beta-nickel monoaluminide, Ni-site Nb (Nb<sub>Ni</sub>) by RPBE (remark: not checked against measurements) -> trace of the relaxation volume tensor 12.2 Å^3, slope of the defect formation energy versus biaxial strain in the (001) plane (tensile positive) -78 meV/%, ∂E<sub>form</sub>/∂ε for [100] uniaxial loading with free lateral relaxation, tensile strain positive -24 meV/%
amorphous In-Ga oxide (In:Ga = 1:2), Ga atom (neighbours O at 1.82, 1.82 and 1.86 Å; nearest metal In at 2.82 Å; 1.54 Å from the defect) at an O vacancy (charge +1; the missing O was bonded to 1 In and 2 Ga; nearest metals Ga at 1.5 Å, Ga at 2.1 Å, In at 2.2 Å, Ga at 3.4 Å and Ga at 3.4 Å) by LAK on r2SCAN geometries (remark: not checked against measurements; a learned potential made the glass; the isotropic part lacks core polarization; this form is never the stable one in HSE06) -> Ga-69 isotropic HFCC 788 MHz, principal ⁶⁹Ga hyperfine coupling constant of smallest magnitude 722 MHz, ⁶⁹Ga hyperfine principal value (intermediate in magnitude) 727 MHz, ⁶⁹Ga hyperfine coupling A<sub>zz</sub> (largest-magnitude principal value) 915 MHz
gaseous BBr3 by ωB97X-D3(BJ) -> molecular dipole moment 0.00 D
conversion of HF + Si(OH)<sub>3</sub>(OB(OH)<sub>2</sub>) to B(OH)<sub>3</sub> + SiF(OH)<sub>3</sub> in water, undissociated species, c = 1 mol/L, pure H2O as implicit solvent only by PBE0-D3(BJ)/SMD//B3LYP-D4 (remark: ωB97M-V favors borates' fluorination far too much, to judge by measurements; the continuum hydrates HF too weakly) -> free energy of reaction ΔG<sub>r</sub> (T = 25 °C) -44.4 kJ/mol
non-crystalline HfO<sub>2</sub> with 6.7 surface OH groups per square nanometer, reaction O-H* + TiCl4 → O-TiCl3* + HCl, 1.19 nm² slab cell, gas phase at 10 Pa by transition-state theory on ωB97M-V//r2SCAN+rVV10 (remark: r2SCAN+rVV10 missed its lab check on sticking probabilities; includes a surface proton's move; one patch of a glass that a learned potential made; the adsorbed molecule has a nearly broken bond) -> base-10 logarithm of the per-site net rate in s⁻¹ at 150 °C, assuming no competing reactions 2.6, base-10 logarithm of the per-site net rate in s⁻¹ at 250 °C, assuming no competing reactions 4.1, base-10 logarithm of the per-site net rate in s⁻¹ at 350 °C, assuming no competing reactions 4.2, base-10 logarithm of the per-site net rate in s⁻¹ at 450 °C, assuming no competing reactions 4.2
a-SiO<sub>2</sub> with 4.1 Si-CH<sub>3</sub> groups/nm², etch step (*O)3Si(CH3) + HF(g) → (*O)2SiF(CH3) + *OH (HF breaking the Si-O back bond), surface Si with pre-reaction bonds to O of 1.62, 1.64 and 1.67 Å and to C of 1.85 Å, of which the 1.62 Å one breaks, lateral cell area 1.45 nm² by rev-vdW-DF2//r2SCAN+rVV10 (remark: r2SCAN+rVV10 missed its lab check on barriers; may include the release of crowding strain; one patch of a glass that a learned potential made; one site of one small amorphous model) -> reaction barrier measured from the adsorbed initial state 1.05 eV, TS energy relative to isolated reactants 0.65 eV, backward activation energy E<sub>a</sub>,b 0.80 eV
clean Co(0001), reaction MoCl5 → MoCl4* + Cl* (dissociative adsorption), cell cross-section 0.84 nm² parallel to the surface by transition-state theory on r2SCAN+rVV10 (remark: this method missed its lab check on barriers; a higher saddle may lie on the way; a lower path may exist; the saddle covers only a later part of the step; the saddle may be that of another motion) -> log10(k/s⁻¹) from the start of the reaction path at 100 °C 11.8, log10(k/s⁻¹) from the start of the reaction path at 200 °C 11.9, log10(k/s⁻¹) from the start of the reaction path at 300 °C 12.0, log10(k/s⁻¹) from the start of the reaction path at 400 °C 12.1
low-density a-InGaZnO<sub>4</sub> model with ρ = 5.53 g·cm⁻³, O atom (neighbours Ga at 1.80 Å (which has 3 O), Zn at 1.98 Å (4 O), In at 2.20 Å (4 O); 2.89 Å from the defect) at an O vacancy holding one H (charge 0; as H on metal; the missing O was bonded to 1 In, 2 Ga and 1 Zn; nearest metals Ga at 1.8 Å, In at 2.5 Å, Ga at 2.6 Å, Zn at 2.6 Å and Zn at 3.3 Å) by HSE06 on r2SCAN geometries (remark: a learned potential made the glass; it may ionize in a larger cell; this form is never the stable one in HSE06) -> s-orbital spin population in the atom's PAW sphere 0.006 electrons, α minus β p-electron population in the atom's PAW sphere 0.053 electrons
bare Cu(100), C atom (bonded to H, N and C, and to Cu of the surface; one of 2 alike) of intact adsorbed pyridine, coverage 0.99 per nm² by PBEsol ΔSCF on r2SCAN+rVV10 geometries (remark: not checked against measurements) -> core-level C 1s binding-energy shift (relative to C bonded to H, N and C in gaseous pyridine, after adding the adsorbate-free surface's work function) -1.76 eV
clean Ir(111), C atom (bonded to 3 H and C; one of 4 alike) of intact adsorbed Si(OEt)4, adsorption density 0.98 nm⁻² by RPBE ΔSCF on r2SCAN+rVV10 geometries (remark: its lab check passed, but had no case like this) -> BE(C 1s) relative to the Fermi edge with single-line experimental calibration 284.58 eV
F⁺ fragment ion production via e⁻ + TiH<sub>2</sub>F → TiH<sub>2</sub> + F⁺ + 2e⁻ in the gas phase by r2SCAN-D4//ωB97X-D3(BJ) (remark: not checked against measurements) -> 0 K thermochemical threshold energy 23.90 eV
P at the symmetric tilt GB in hcp Ru with boundary plane (11-21) and tilt axis [1-100], substitutional at Ru site, 1.19 solute atoms/nm² by r2SCAN -> shortest phosphorus-ruthenium distance 2.42 Å, net atomic charge of the P solute from Bader analysis -0.27 e, expansion normal to the boundary relative to the clean boundary -0.02 Å